gas-phase reaction SiCl3(OtBu) → SiCl2(OtBu) + Cl by a collision-limit estimate on PBE0-D3(BJ) (remark: not checked against measurements) => log₁₀ of the upper-bound high-pressure-limit rate coefficient in s⁻¹ at 200 °C -32.9, log₁₀ of the upper-bound high-pressure-limit rate coefficient in s⁻¹ at 300 °C -24.1, log₁₀ of the upper-bound high-pressure-limit rate coefficient in s⁻¹ at 400 °C -18.0